First-principles data

In the lab, Rh (Fm-3m) shows a C44 of 184 GPa (single crystal), a Poisson's ratio of 0.27, a longitudinal speed of sound of 6.194 km/s (298 K), a transverse speed of sound of 3470 m/s, or 3.47 km/s and a Debye temperature of 480 K (low-temperature value). Rh (Fm-3m, No. 225) was studied in DFT (LDA), where its C$_{44}$ equals 223.2 GPa, its ν$_H$ equals 0.259, its v$_L$ (polycrystal) equals 6.625 km s⁻¹, its v$_t$ (polycrystal) equals 3.780 km s⁻¹ and its Debye temperature derived from elastic moduli equals 528.3 K.